First-principles data

| Crystal | Case | Theory | Remark | Change in transition-state energy from the clean surface, with both energies relative to the gas [eV] |
|---|---|---|---|---|
| the reaction SiH2I2* → SiH2I* + I* on Si-terminated IrSi(011) (axes b < a < c) precovered with 19.1 Ir per nm² | 1.57 nm² cell | r2SCAN+rVV10//rev-vdW-DF2 | the same calculation in rev-vdW-DF2 missed its lab check on clean surfaces' barriers; the surface itself rearranges; the saddle is mainly another motion than the bond's breaking; the clean surface's value is doubtful | -0.84 |
| dissociation of adsorbed H2O to adsorbed OH and H on Ir(111) with 3.1 preadsorbed acetylacetonate ligands per nm² | 1.61 nm² cell, acac: acetylacetonate | optB88-vdW//rev-vdW-DF2 | the same calculation in rev-vdW-DF2 missed its lab check on clean surfaces' barriers; the layer has a lower arrangement that the search missed; the barrier may be too high, as the path starts above the reactants' lowest state; counts from the reactant's rearranged layer; the top may be too high, as its layer is in a higher form than the reactant's; the search may have missed a lower arrangement of the layer; the clean surface's cell may differ in width | -0.32 |
| elementary step MoOCl* → MoO* + Cl* on the Si termination of Mo3Si(110) at 11.8 nm⁻² O precoverage | slab cell with a surface area of 1.35 nm² | rev-vdW-DF2 | this method missed its lab check on clean surfaces' barriers; the layer has a lower arrangement that the search missed; the barrier may be too high, as the path starts above the reactants' lowest state; the surface itself rearranges; the layer rearranges into a higher form than its reference, and a lower one may exist | 1.16 |
| surface reaction SiH3Cl* → SiH2Cl* + H* over CoSi(100) (Co/Si termination) at a Me-amd coverage of 3.2 per nm² | 1.56 nm² cell, Me-amd: N,N'-dimethylacetamidinate | rev-vdW-DF2 | this method missed its lab check on clean surfaces' barriers; the layer has a lower arrangement that the search missed; the surface itself rearranges; the layer rearranges into a higher form than its reference, and a lower one may exist; the clean surface's cell may differ in width | 0.88 |
| the reaction MoO2(acac)2* → MoO(acac)2* + O* on Mo(110) precovered with 1.1 acac per nm² | 1.75 nm² cell, acac: acetylacetonate | r2SCAN+rVV10//rev-vdW-DF2 | the same calculation in rev-vdW-DF2 missed its lab check on clean surfaces' barriers; the saddle has no imaginary mode on a rigid slab; the search may have missed a lower arrangement of the layer; the clean surface's value is doubtful | -0.01 |
| reaction Ru(C2H5)Cp(CO)2* → Ru(C2H5)(CO)2* + (Cp)* on Ru(10-15) precovered with 11.8 H per nm² | slab cell with a surface area of 1.69 nm² | optB88-vdW//rev-vdW-DF2 | the same calculation in rev-vdW-DF2 missed its lab check on clean surfaces' barriers; the barrier may be too high, as the path starts above the reactants' lowest state; DFT didn't follow the whole path; it binds differently on the clean surface; the clean surface's value is doubtful | 1.93 |
| the reaction Si2H6* → 2 SiH3* on Si-terminated NbSi2(10-12) precovered with 6.5 Br per nm² | 1.53 nm² cell | rev-vdW-DF2 | this method missed its lab check on clean surfaces' barriers; the surface itself rearranges; the layer rearranges into a higher form than its reference, and a lower one may exist; only an estimate, as no saddle converged; it binds differently on the clean surface; the clean surface's value is doubtful | 2.02 |
| Rh(CH2CHCH2)(CO)2* → Rh(CH2CHCH)(CO)2* + H* on Al-precovered Al/Rh-terminated RhAl(110) (15.8 Al/nm²) | slab cell with a surface area of 1.01 nm² | RPBE//rev-vdW-DF2 | the surface itself rearranges; it binds differently on the clean surface | 1.59 |
| cleavage of SiH2Cl2* into SiHCl2* + H* on a TaSi2(10-12) slab terminated by Si and pre-covered by 3.9 N(CH3)2 per nm² | slab cell with a surface area of 1.53 nm² | RPBE//rev-vdW-DF2 | the layer rearranges into a higher form than its reference, and a lower one may exist; getting through the layer probably has a higher barrier; it binds differently on the clean surface | 1.15 |
| surface reaction SiH3N(CH3)2* → N(CH3)2* + SiH3* over Si-terminated tetragonal MoSi2(112) pre-covered by 19.4 Mo atoms per square nanometre | slab cell with a surface area of 1.24 nm² | r2SCAN+rVV10//rev-vdW-DF2 | the same calculation in rev-vdW-DF2 missed its lab check on clean surfaces' barriers; the barrier may be too high, as the path starts above the reactants' lowest state; the surface itself rearranges; the layer rearranges into a higher form than its reference, and a lower one may exist; it binds differently on the clean surface | -1.82 |
| the reaction SiH3CH3* → SiH2CH3* + H* on Si-terminated C54-TiSi2(111) precovered with 17.6 Ti per nm² | 1.36 nm² cell | RPBE//rev-vdW-DF2 | the program warned about an electronic state; it binds differently on the clean surface; the clean surface's value is doubtful | -1.66 |
| reaction HCOOH* → HCO* + OH* on Rh(211) precovered with 1.7 (MeCp) per nm² | slab cell with a surface area of 1.78 nm² | optB88-vdW//rev-vdW-DF2 | the same calculation in rev-vdW-DF2 missed its lab check on clean surfaces' barriers; the layer has a lower arrangement that the search missed; the clean surface's cell may differ in width | -0.17 |